Computed values

Q: What does PET-OMat-S (machine-learned potential) give for TiN (on the lattice of ScN)?
A: The VRH shear modulus G is 88.82 GPa, the Young's modulus (Voigt–Reuss–Hill average) is 217.8 GPa, the C11 is 197.3 GPa, the C12 is 100.1 GPa, the C44 is 132.9 GPa and the Poisson's ratio (Hill) is 0.226.
Measurements on unstrained TiN (Fm-3m) find a shear modulus of 173 GPa (Brillouin scattering), a Young's modulus of 440 GPa and a Poisson's ratio of 0.19 (polycrystal, 298 K). Measurements on unstrained TiN (cubic, Fm-3m) find a C11 of 625 GPa, a C12 of 171 GPa and a C44 of 163 GPa.

Q: What does DFT (PBEsol) give for antiperovskite Sc3InC (Pm-3m)?
A: The VRH shear modulus G is 87.77 GPa, the Young's modulus (Voigt–Reuss–Hill average) is 206.2 GPa, the C11 is 230.7 GPa, the C12 is 42.94 GPa, the C44 is 83.91 GPa and the Poisson's ratio (Hill) is 0.174.